DFT results

* Co2SnSb in P-6m2, (11-22) surface: r2SCAN non-dissociative H$_{2}$ adsorption energy with the r2SCAN functional -0.28 eV
* ordered Sn$_{0.125}$Ge$_{0.875}$(211) slab in P$\bar{4}$3m: r2SCAN surface energy per unit area 1.05 J/m^2
* Sc$_{2}$SnS$_{4}$ (scandium tin sulfide) in Pnma: r2SCAN cell volume per atom 21.6 A^3/atom
* Ni$_{3}$GeN in Pm$\bar{3}$m: r2SCAN net magnetic moment μ 0.00 μ_B/atom
* Zn$_{3}$Sn$_{2}$O$_{7}$ (zinc tin oxide) in Cmc2$_{1}$: r2SCAN net magnetic moment μ 0.00 μ_B/atom
* lanthanum vanadate in Cmce: r2SCAN E$_{f}$ -3.29 eV per atom
* sillimanite (Al$_{2}$SiO$_{5}$), (010)-oriented surface: r2SCAN surface energy per unit area 0.77 J/m^2
* Al3PS3 in Pmn21: r2SCAN+rVV10 cell volume per atom 21.4 A^3/atom
* Na3ScIn2S6 in C2/m: r2SCAN bulk modulus 54 GPa
* Li$_{2}$SrB$_{13}$ (lithium strontium boride) in Cmmm: HSE06 calculated E$_{g}$ 0.87 eV
* Cu2HfO3 in Cm, (010) surface: r2SCAN surface energy per unit area 1.39 J/m^2
* Cs5BiHfO3 in Cmc21: r2SCAN+rVV10 shear elastic modulus 6 GPa, Young's modulus E 16 GPa
* intermetallic La$_{2}$Hg$_{5}$Ga$_{3}$ in Cmmm: r2SCAN shear elastic modulus 11 GPa, Young's modulus E 30 GPa
* Ag$_{2}$CuAsS$_{4}$ in I$\bar{4}$: HSE06 calculated E$_{g}$ 1.34 eV
* CaY$_{3}$CuAu$_{3}$Si$_{4}$ in P$\bar{6}$m2: r2SCAN cell volume per atom 20.5 A^3/atom
* In17PaMo2TcO36 in P1, carriers: electrons: HSE06 with spin-orbit coupling where it matters, at 300 K (remark: without spin-orbit coupling) m*$_{DOS}$,e (HSE06) 5.77 m₀